Simulation summary

According to PW91, Bi substituting for Ge in GeSnO4 (space group Cmmm) (1 in 4) (remark: doubtful: it includes the strain energy of another functional's geometry) has a ΔE_sub of 2.4 eV.
According to DFT-r2SCAN, a Zr_Ta center in TaSi2 (space group P3112) (1 in every 9 substituted) has a ΔE_sub of -0.2 eV.
According to DFT-PBE, an In_Tl center in Mo3TlTe3 (space group P63/m) (1 in every 4 substituted) (remark: doubtful: it includes the strain energy of another functional's geometry) has a ΔE_sub of 0.3 eV.
According to DFT (LDA), a Pb_In center in alpha-CuInSe2 (1 in every 8 substituted) (remark: doubtful: it includes the strain energy of another functional's geometry) has a ΔE_sub of 1.1 eV.
According to DFT-PBE, a Cu_Ru center in FeSi-type RuSi (1 in every 32 substituted) has a ΔE_sub of 1.1 eV.
At the DFT-PBEsol level, a Pd_Pt center in PtHg4 (space group Im-3m) (1 in every 5 substituted) shows a ΔE_sub of 0.1 eV.
According to DFT-PBEsol, B substituting for Si (next to 2 Ge and 2 Si) in SiGe (space group I-4m2) (1 in 15) has a ΔE_sub of 0.8 eV.
At the DFT-PBEsol level, a C_P center (site 1 of 2) in Al6P5N (space group P31m) (1 in every 15 substituted) shows a ΔE_sub of 2.1 eV.
At the rSCAN level, Si substituting for P (next to 4 Ga) in Ga5AlP6 (space group C222) (1 in 12) (remark: doubtful: it includes the strain energy of another functional's geometry) shows a ΔE_sub of 2.1 eV.
According to PBE+D3(BJ), a vanadium atom occupying a W lattice site (site 2 of 2) in ordered W0.5Mo0.5S1.75Se0.25 (space group Cm) (1 in every 4 substituted) has a ΔE_sub of -0.2 eV.
At the PET-OMat-S (machine-learned potential) level, As substituting for Te (site 2 of 3) in Pt4S2Se3Te3 (space group P3m1) (1 in 9) (remark: doubtful: it includes the strain energy of another functional's geometry) shows a ΔE_sub of -0.1 eV.
At the PET-OMAD-S (machine-learned potential) level, a C_P center in MoP (space group P3m1) (1 in every 18 substituted) shows a ΔE_sub of 2.2 eV.
At the DFT-PBEsol level, an As_Si center (site 3 of 4) in ordered TiSi0.875Ge0.125 (space group C2/m) (1 in every 14 substituted) shows a ΔE_sub of 0.0 eV.
At the PET-OMat-S+D3(BJ) (machine-learned potential) level, a Zn_In center in ordered In0.5Ga0.5P0.5As0.5 (space group P3m1) (1 in every 9 substituted) shows a ΔE_sub of 0.1 eV.
At the MACE-MPA-0+D3(BJ) (machine-learned potential) level, an Au_Cd center in CdTe (space group I-4m2) ((001)-oriented, in-plane biaxial strain of +0.75%, 1 of 16 sites doped) (remark: doubtful) shows a ΔE_sub of 0.9 eV.
At the SevenNet-l3i5+D3(BJ) (machine-learned potential) level, a Ge_Ga center in InGaZnO4 (space group R3m) (1 in every 4 substituted) shows a ΔE_sub of 1.4 eV.